PBE predicts that a (001)-oriented surface of orthorhombic Ba1 Pb1 Y1 (Pnma) has a γ_surf of 0.54 J/m².
r2SCAN gives a (0001)-oriented surface of trigonal As1 Ni1 Si3 (P-3m1) (no spin) a γ_surf of 0.04 J/m².
r2SCAN predicts that a (110)-oriented surface of orthorhombic Ni1 Si2 (Pnnm) (no spin) has a γ_surf of 1.30 J/m².
r²SCAN+D4 gives a (0001)-oriented surface of rhombohedral Br1 N1 Zr1 (R-3m) a γ_surf of 0.09 J/m².
r²SCAN+rVV10 predicts that a (01-11)-oriented surface of trigonal Al1 Ca1 H1 Si1 (P3m1) (remark: may be polar) has a γ_surf of 1.27 J/m².
r²SCAN+rVV10 gives a (10-10)-oriented surface of hexagonal Ba1 Pt3 Sr2 (P-62m) a γ_surf of 0.91 J/m².
r²SCAN+rVV10 predicts that a (211)-oriented surface of cubic Rh1 S1 Sb1 (P213) (remark: may be polar) has a γ_surf of 1.63 J/m².
r2SCAN predicts that a (0001)-oriented surface of hexagonal ordered Ba0.5Sr0.5Cu2 (P6/mmm) has a γ_surf of 0.81 J/m².
r²SCAN+rVV10 gives the (10-10) surface of ThCoSn (P-62m) (no spin) a γ_surf of 1.55 J/m².
r2SCAN gives a (114)-oriented surface of tetragonal Al2 Ir3 Pt2 Zr1 (P4/mmm) a γ_surf of 2.19 J/m².
r2SCAN predicts that a (001)-oriented surface of tetragonal Cu1 Ir1 Sn2 Ti2 (I-42d) (remark: may be polar) has a γ_surf of 1.92 J/m².
r2SCAN gives the (30-31) surface of BaAu5 (P6/mmm) a γ_surf of 0.76 J/m².
r²SCAN+rVV10 gives the (100) surface of PaC (Pmmm) a γ_surf of 1.32 J/m².
r2SCAN gives a (110)-oriented surface of orthorhombic B2 Ce1 Os2 Rh1 (Cmmm) a γ_surf of 2.46 J/m².
r2SCAN gives a (001)-oriented surface of tetragonal Al1 Ga2 Zr1 (I4/mmm) a γ_surf of 1.47 J/m².
r²SCAN+rVV10 predicts that a (001)-oriented surface of tetragonal La1 Ru2 Si2 (I4/mmm) (another cut) has a γ_surf of 1.70 J/m².